Simulation summary

## interstitial F in amorphous InGaZnO4 (cooled at 270 K/ps), charge -1, as a fluoride ion, with F bonded to Zn at 1.99 Å, In at 2.09 Å, Zn at 2.36 Å
DFT (r2SCAN) results
remark: a learned potential made the glass
ω_max of the defect (harmonic, host fixed): 483 cm-1
atoms-in-molecules (AIM) charge on that fluorine atom: -0.80 e